Simulation summary

HSE06 run on YGa2 (P6/mmm) finished: calculated band gap = 0.0 eV; vs lab value: band gap 0 eV (C32, a metal, no gap)